DFT results

| Compound | Symmetry | Case | experimental value | Method | Remark | Result |
|---|---|---|---|---|---|---|
| Be3CdS3Se | R3m | - | - | DFT (r2SCAN) | - | mass density 3.736 g/cc; mean distance to the closest neighbouring atom 2.180 Å; lattice constant a 3.619 Å; c-axis lattice parameter 36.99 Å; mean distance d_avg of the 4 nearest atoms from the Cd site 2.535 Å |
| Ag7Sn | Fm-3m, no. 225 | - | - | DFT (LDA) | - | lowest ω_opt(Γ) (< 0 if imaginary) 70.36 cm-1 |
| CsMgRhCl6 | P312, no. 149 | - | - | r2SCAN+D3(BJ) | doubtful | average electron effective mass 4.94 mₑ |
| Ta3W3Li4 | Amm2 | - | - | BEEF-vdW | doubtful: the cell and its end members may not have kept one structure | formation energy referenced to the I4/mmm phases of Ta3Li2 and W3Li2 39.19 meV atom⁻¹ |
| SnO2 | Pnma | - | SnO2 (rutile, P42/mnm): band gap = 3.5 eV | DFT (r2SCAN) | - | theoretical minimum direct band gap 1.936 eV |
| Rb3O4F | I4/mmm | - | - | SevenNet-l3i5 (machine-learned potential) | - | compression modulus 19 GPa |
| NbAl3 | P4/mmm, no. 123 | - | - | r2SCAN+rVV10 | - | average volume per atom 16.4 Å^3/atom |
| CuTaSn | P6_3/mmc, no. 194 | - | - | PET-OMat-S (machine-learned potential) | - | average volume per atom 17.2 Å^3/atom |
| Sr2SiO4 | I4/mmm, no. 139 | - | Sr2SiO4 (phase not stated): formation enthalpy = -2304.5 kJ/mol (298 K) | PBEsol+D3(BJ) | doubtful: it includes the strain energy of another functional's geometry | formation energy per atom -3.04 eV/atom |
| Ag2CdGeS4 | I-4, no. 82 | under biaxial strain of +1.5% in the (001) plane | - | MACE-MPA-0 (machine-learned potential) | - | average volume per atom 24.0 Å^3/atom |
| ZrNiCuSi2 | I-4m2, no. 119 | +2.4% [100] uniaxial strain | - | hybrid DFT (HSE06) | - | average volume per atom 14.0 Å^3/atom |
| Ta3Nb3As3Sb2P | C2 | -0.75% biaxial strain in the (001) plane | - | DFT (r2SCAN) | - | maximum distance from Nb to its first-shell neighbors 2.733 Å; relative change in the (001) interplanar spacing 0.323 % |
| LuTi2Mn3 | P4/mmm, no. 123 | - | - | MACE-MPA-0 (machine-learned potential) | - | lowest ω_opt(Γ) (< 0 if imaginary) 58.95 cm-1 |
| HfNbFe | Imma, no. 74 | cell parameters taken from TaNbFe | - | DFT (r2SCAN) | - | mean distance to the closest neighbouring atom 2.584 Å; mean distance d_avg of the 16 nearest atoms from the Hf site 3.025 Å |
| MgY2SiO6 | R-3, no. 148 | - | - | DFT-PBEsol | - | Voigt–Reuss–Hill shear modulus 73.85 GPa; Young's modulus (Voigt–Reuss–Hill average) 194.1 GPa; elastic stiffness constant C11 320.7 GPa; elastic stiffness constant C12 128.2 GPa; elastic stiffness constant C13 81.98 GPa; elastic stiffness constant C33 338.9 GPa |
| Cs2PbSe2O8 | R-3m | - | - | DFT (r2SCAN) | - | direction-averaged optical dielectric constant 3.114; directionally averaged long-wavelength refractive index 1.765; refractive index difference n_e − n_o -0.073 |
| SbGa3Se4Te2 | Cm, no. 8 | - | - | DFT (r2SCAN) | - | average electron effective mass 0.58 mₑ |
| Li2CoSnS4 | I-42m, no. 121 | - | Li2CoSnS4 (monoclinic, Pc): band gap = 2.42 eV | AM05 | - | theoretical bandgap 0.00 eV |
| Li2TeIBr5 | Cm | -1% uniaxial strain along [100] | - | PBEsol+D3(BJ) | - | average volume per atom 26.2 Å^3/atom |
| Ba2CaTa2O8 | R-3m, no. 166 | - | - | r2SCAN+D3(BJ) | doubtful: it includes the strain energy of another functional's geometry | formation energy referenced to the R-3m phases of Ba3Ta2O8 and Ca3Ta2O8 53.45 meV atom⁻¹ |
| Al3As2Sb | P3m1 | -1% biaxial strain in the (0001) plane | - | DFT (r2SCAN) | without LO-TO splitting | highest-frequency Γ mode without LO–TO splitting 381 cm-1 |
| HgBe3S3Se | R3m, no. 160 | - | - | DFT (r2SCAN) | - | lattice constant a 3.642 Å; c-axis lattice parameter 36.80 Å; mass density 4.747 g/cc; mean distance to the closest neighbouring atom 2.147 Å |
| In3AlP3As | Amm2, no. 38 | - | - | hybrid DFT (HSE06) | - | formation energy per atom -0.42 eV/atom |
| LiLaSn2O6 | R3 | - | - | DFT (r2SCAN) | - | theoretical minimum direct band gap 3.298 eV |